## ruthenium (Ru), tungsten–vacancy pair moving on the ruthenium sublattice
r2SCAN meta-GGA results
migration barrier for 3D diffusion: 2.37 eV
max. E_TS over solute jumps: 1.80 eV
activation energy for diffusion: 5.22 eV
formation energy of a vacancy: 2.89 eV
solute-vacancy binding energy (positive = attractive): 0.04 eV

## germanium diphosphide (GeP₂) [Pbam], germanium-site vacancy (V_Ge), 4h site at (0.2, 0.77, 0.5)
r²SCAN+rVV10 with HSE06 band edges results
remark: further charges may be stable
full width at half maximum of the emission band at 300 K for hole capture at charge -1: 0.23 eV